Computed values

## CdMgTe2 (P3m1), +0.8% biaxial strain in the (0001) plane
GLLB-SC results
calculated smallest direct gap: 2.340 eV

## BaCaF2Cl2 (R-3m), at 1 GPa
DFT (LDA) results
calculated smallest direct gap: 3.061 eV

## Zr3Ge3N8 (R3), -2% biaxial strain in the (0001) plane
HSE06@PBE results
calculated smallest direct gap: 3.650 eV

## Hf2TiO6 (P-3m1)
AM05 results
calculated smallest direct gap: 1.975 eV